Co(CO)<sub>3</sub>* dissociation into Co(CO)<sub>2</sub>* and CO* on the Al/Co-terminated CoAl(110) surface by harmonic transition-state theory on r2SCAN+rVV10//rev-vdW-DF2 (remark: the same calculation in rev-vdW-DF2 missed its lab check on barriers; the energy of spin polarization is rev-vdW-DF2's; may be too high, as its change with spin is borrowed; an earlier saddle may be higher; the slab's lower magnetic state isn't used) -> log10 of the forward rate constant in s⁻¹ (200 °C) 9.5, log10 of the forward rate constant in s⁻¹ (300 °C) 10.1, log10 of the forward rate constant in s⁻¹ (400 °C) 10.6, log10 of the backward rate constant in s⁻¹ (300 °C, per site at unit coverages) 3.0
the reaction Mo((CH3)3CN)2(N(CH3)2)* → Mo((CH3)3CN)(N(CH3)2)* + (CH3)3CN* on Si-terminated Mo3Si(110) by harmonic transition-state theory on optB88-vdW//rev-vdW-DF2 (remark: the same calculation in rev-vdW-DF2 missed its lab check on barriers) -> log10 of the forward rate constant in s⁻¹ (200 °C) 3.4, log10 of the forward rate constant in s⁻¹ (300 °C) 5.0, log10 of the forward rate constant in s⁻¹ (400 °C) 6.1, log10 of the backward rate constant in s⁻¹ (300 °C, per site at unit coverages) -0.5
reaction Rh(C2H4)2(Cp)* → Rh(C2H4)2* + (Cp)* on Rh(111) by harmonic transition-state theory on optB88-vdW//rev-vdW-DF2 (remark: the same calculation in rev-vdW-DF2 missed its lab check on barriers; the path may rise further; only an estimate, as no saddle converged) -> log10 of the forward rate constant in s⁻¹ (200 °C) 8.3, log10 of the forward rate constant in s⁻¹ (300 °C) 9.2, log10 of the forward rate constant in s⁻¹ (400 °C) 9.8, log10 of the backward rate constant in s⁻¹ (300 °C, per site at unit coverages) -7.6, log10 of the reaction probability per collision from the gas (300 °C) 0.0
reaction SiCl4* → SiCl3* + Cl* on Si-terminated tetragonal MoSi2(112) precovered with 3.2 CH per nm², 1.24 nm² cell by harmonic transition-state theory on rev-vdW-DF2 (remark: this method missed its lab check on clean surfaces' barriers; the saddle is mainly another motion than the bond's breaking) -> log10 of the forward rate constant in s⁻¹ (200 °C) 8.5, log10 of the forward rate constant in s⁻¹ (300 °C) 9.2, log10 of the forward rate constant in s⁻¹ (400 °C) 9.6, log10 of the backward rate constant in s⁻¹ (300 °C, per site at unit coverages) -6.9, log10 of the reaction probability per collision from the gas (300 °C, if the layer doesn't block it) -2.8